First-principles data

Within HSE06 hybrid DFT, Hg8SeS3Te4 [C2] is found to have a calculated energy band gap of 0.00 eV.

potassium copper sulfide (KCuS) [Cmcm] was studied in DFT (PBEsol), where its volume equals 21.1 Å³/atom.